DFT results

HSE06 gives rhombohedral V3Mo2 in R-3m (uniaxial strain ε = -2.25% along [0001]) a lowest optical phonon at the zone centre (negative if imaginary) of 210.7 cm⁻¹.